Computed values

| Compound | Case | Theory | Remark | Energy relative to AbC AbA stacking [meV per unit cell] | d<sub>int</sub> (distance between the layers' facing atomic planes) [angstrom] |
|---|---|---|---|---|---|
| a parallel bilayer of H-WTe2 on PtS2 in AbC CaC stacking | sites lettered from the bottom, anions in capitals, strained to a common lattice | rev-vdW-DF2 | not checked against measurements; sensitive to the choice of valence shells | 82.55 | 3.844 |